{"formula": "MoP", "sg": "No. 187", "case": "vacancy-mediated migration of indium, on Mo's site, paired with a vacancy of Mo", "xc": "PBEsol on r2SCAN geometries", "remark": "the same calculation in r2SCAN missed its lab check; a structure wasn't relaxed in its final electronic state; a saddle isn't fully relaxed", "activation energy of diffusion at a fixed vacancy concentration [eV]": 3.74}
{"formula": "amorphous In-Zn-O with In:Zn = 5:1", "case": "12 Zn atoms, defect-free, quenched sample 7", "xc": "LAK on r2SCAN geometries", "remark": "such values missed their lab check; a learned potential made the glass", "average absolute nuclear quadrupole coupling constant C_Q of ⁶⁷Zn across all sites [MHz]": 21.7, "average magnitude of C_Q(⁶⁷Zn) for the 8 Zn atoms bonded to 4 O [MHz]": 22.1, "average magnitude of C_Q(⁶⁷Zn) for the 4 Zn atoms bonded to 5 O [MHz]": 20.8}
{"formula": "amorphous InGaZnO4 of low density (4.75 g/cm³)", "case": "In atom (with a share of the trapped electrons; neighbours O at 2.16, 2.23, 2.25, 2.41 and 2.43 Å; nearest metal Zn at 2.91 Å; 1.75 Å from the defect) at an O vacancy holding one H (charge -1; as H on metal; the missing O was bonded to 3 In; nearest metals In at 1.7 Å, In at 1.7 Å, In at 2.2 Å, Zn at 3.1 Å and Zn at 3.3 Å)", "xc": "HSE06 ΔSCF on r2SCAN geometries", "remark": "not checked against measurements; a learned potential made the glass; it may ionize in a larger cell; metals trap two of the electrons, and in HSE06 such forms are almost never as stable as charge +1; without the cell's charged background, about 0.2 eV higher per unit of positive charge", "In 3d core-level shift (CLS) from the mean In binding energy in the pristine film [eV]": -0.56}
{"formula": "unsupported (111) nanosheet comprising 5 cationic layers of orthorhombic Pca21-Hf0.5Zr0.5O2", "case": "polar axis c, Hf and Zr in alternate planes, with 1 × (O²⁻ added on the positive face and O²⁻ taken off on the negative face) per 45 Å² cell", "xc": "one-shot HSE06 on r2SCAN+rVV10 orbitals and geometries", "remark": "not checked against measurements; the k-mesh can miss a band edge", "EA (bulk band edge, positive polar face) [eV]": 1.28, "bulk-referenced electron affinity (negative polarization face) [eV]": 1.01}
{"formula": "rutile TiO2", "case": "titanium-site chromium, charge +1, spin 1/2, about C1 symmetry, nucleus: Ti with 6 O at 1.90 to 2.01 Å, 2.94 Å from the atom with the most spin", "xc": "r2SCAN on HSE06 geometries", "remark": "hardly checked against measurements for such a metal; in a test radical the isotropic part was over 25% off the all-electron value", "⁴⁷Ti Fermi contact term a_iso [MHz]": -9.70, "⁴⁷Ti anisotropic hyperfine coupling b (A∥ = a + 2b) [MHz]": -0.57}
{"formula": "bare β-Si3N4(0001)", "case": "surface N atom (bonded to H and 2 Si; 0.3 Å below the adsorbate-free surface's top heavy atom; one of 2 alike) beside reacted SiH3(NiPr2) (split into C6H14NSi (on N and Si), H (on Si) and 2 × H (on N)), coverage 0.67 per nm²", "xc": "r2SCAN ΔSCF on r2SCAN+rVV10 geometries", "remark": "its lab check passed, but had no case like this; the surface is metastable, as it has a lower form; other products may be lower", "N 1s core-level binding energy (CLBE, from the surface's pre-adsorption vacuum level, aligned to one measured peak) [eV]": 403.17, "ΔBE(N 1s) vs. the substrate peak [eV]": 0.53, "ΔBE_initial(N 1s) vs. substrate peak [eV]": 0.07, "relaxation contribution to the N 1s chemical shift with respect to the substrate peak [eV]": 0.46}
{"formula": "fluorinated α-Al2O3(0001), with 10.2 F per nm²", "case": "reaction Al* + F* + SiI4(g) → AlI* + SiFI3(g) at a top Al atom (originally bonded to 3 F and 3 O), in a rebuilt form of the surface, 1.37 nm² cell", "xc": "r2SCAN+rVV10", "remark": "not checked against measurements; the surface has many rebuilt forms, and lower ones may exist", "ligand uptake energy (negative = exothermic) [eV]": -0.56}
{"formula": "BiSbTe3", "sg": "P2/m", "case": "P on Bi's site, an ordered alloy", "xc": "DD-RSH-CAM", "nearest-neighbor P-Te distance (charge state 0) [angstrom]": 2.58, "distance of the P atom from the lattice site, charge 0 [angstrom]": 0.15}